Calculated properties

## CoAg [R-3m], (10-10) surface, 4.6 Å film
PET-OMat-S (machine-learned potential) results
surface formation energy: 1.03 J/m2

## Si5CGe4 [Imm2], (100) surface, 3.7 Å film
MACE-MPA-0 (machine-learned potential) results
surface formation energy: 0.73 J/m2

## In2GaAs3 [I-4m2], (100) surface, 6.3 Å film
GGA-PBEsol results
surface formation energy: 0.62 J/m2

## GaAlN2 [P3m1], (11-20) surface, 6.3 Å film
LDA results
remark: doubtful: it includes the strain energy of another functional's geometry
surface formation energy: 2.18 J/m2

## orthorhombic Ni3Sn [Pmmn], (100) facet, 4.2 Å thick
PET-OMat-S (machine-learned potential) results
surface formation energy: 1.33 J/m2

## B1 magnesium sulfide, (001) facet, 7.8 Å thick
GGA-PBE results
remark: doubtful: it includes the strain energy of another functional's geometry
surface formation energy: 0.40 J/m2

## cubic Ag2O [Pn-3m], (111) surface, 8.2 Å film
GGA-PBEsol results
surface formation energy: 0.60 J/m2

## 4H-silver, (0001) facet, 16.7 Å thick
SevenNet-0 (machine-learned potential) results
surface formation energy: 0.73 J/m2
experimental value: Ag (Fm-3m): mean surface energy = 1.14 J/m² (crystal-vapor)